amorphous TiO2, reaction Ti-O + HF → Ti-F + H-O of one molecule with one Ti-O bond, at one 1.88 Å bond picked for a low transition state, with the attacked Ti bonded to 6 O, and the leaving O to 3 Ti at angles of 94° and 131° to the bond by r²SCAN+rVV10 (remark: a learned potential made the glass) → ΔE_ZPE (free gas + empty glass → pre-reactive complex) 0.07 eV